| crystal | symmetry | case | measured | theory | remark | result |
|---|---|---|---|---|---|---|
| β′-Mg9Si5 | - | - | - | r²SCAN+rVV10 | - | elongation of the equilibrium crystal shape 1; equilibrium crystal shape (ECS) flatness 1.07; percentage of total facet area from the dominant form in the equilibrium morphology 38 %; mean specific surface energy of the Wulff polyhedron 1.023 J/m2; 5 nm particle formation energy 0.023 eV/atom; particle sphericity from the Wulff construction 0.96 |
| B2OsSc | Pnma | (2 0 1) surface plane | - | r2SCAN | - | E_vac − EF 4.02 eV |
| AuSn5Se4 | I4/mmm | (114) surface | - | r²SCAN+rVV10 | - | surface energy γ 0.38 J/m2 |
| MnMoZr | Cmcm | (1 1 0) surface plane | - | r2SCAN | on (110), N next to Mn and Zr, H to Mn | r2SCAN E_act for NH3_ads dissociation 1.15 eV; transition-state energy ETS for dissociative adsorption of NH3 (r²SCAN) -0.027 eV |
| MgO4Te | P2/c | - | - | HSE06 | - | magnetization M 0.00 μB/atom |
| Sr2Ga | C2/m | - | - | r²SCAN+rVV10 | - | formation energy per atom -0.34 eV/atom |
| CaO4Ti2 | Cmcm | - | - | r2SCAN | - | density 4.44 g cm⁻³; energy above the convex hull of competing phases 32 meV/atom; cohesion energy 6.49 eV/atom; density of states at the Fermi level 0.39 per eV per atom |
| Ca2N2Sn | P42/mbc | - | - | r2SCAN | - | magnetization M 0.00 μB/atom |
| chalcopyrite CuInS2 | I-42d | - | - | the study of doping limits (r²SCAN+rVV10, against HSE06's band edges) | - | p-type Fermi level limit above Ev -0.19 eV; upper limit of the Fermi level under n-type doping, measured down from the CBM -0.201 eV |
| Al4B6O15 | R3 | - | - | HSE06 | - | calculated band gap 7.76 eV |
| CoV5 | Cmmm | - | - | r2SCAN | - | magnetization M 0.04 μB/atom |
| CrO48Si23 | C2 | - | - | r2SCAN | - | atomic volume 12.7 A^3/atom |
| Ca2P3Sr2 | C2/m | - | - | r²SCAN+rVV10 | - | magnetization M 0.00 μB/atom |
| CaO6PtTe | P312 | - | - | r2SCAN | - | formation energy per atom -1.57 eV/atom |
| MgS2O7 | P-1 | - | - | HSE06 | - | calculated direct band gap 7.92 eV |
| LiRh2Sb | Fm-3m | - | - | r²SCAN+rVV10 | - | bulk modulus B 172 GPa |
| Mg4O16OsTi5 | P1 | - | - | r2SCAN | - | density 4.54 g cm⁻³; energy above the convex hull of competing phases 72 meV/atom; cohesion energy 6.15 eV/atom |
| Ga4Pd6Y | P-6m2 | - | - | r2SCAN | - | bulk modulus B 147 GPa |
| Be2PbZr2 | Cmmm | - | - | r2SCAN | - | bulk modulus B 106 GPa |
| CuGa3La | I4mm | (1 0 0) surface plane | - | r2SCAN | - | E_vac − EF 3.94 eV |
| ordered Mg0.2Zn0.8S | I-4 | - | - | r2SCAN | - | atomic volume 20.2 A^3/atom |
| ordered CuIn0.5Ga0.5TeSe | C2 | Zn interstitial defect | - | the study of a defect (r²SCAN+rVV10, against HSE06's band edges) | - | formation energy of the defect with the Fermi level at mid-gap, under growth conditions that favour it 2.39 eV; interstitial E_f at EF = Eg/2 (elemental chemical potential) 1.56 eV |
| GdPb3 | Pm-3m | - | - | r2SCAN | - | shear elastic modulus 12 GPa; elastic modulus (E) 33 GPa |
| bcc Co | - | - | Co (β, fcc, Fm-3m): formation enthalpy 0.11 kcal/mol (298 K, relative to α hexagonal Co) | r2SCAN | - | formation energy per atom -0.01 eV/atom |